Compound	Space group	Case	Theory	Average volume per atom [Å^3/atom]
Sn₂GeSi	P-4m2	+1% axial strain in the [110] direction	GFN1-xTB (tight binding)	28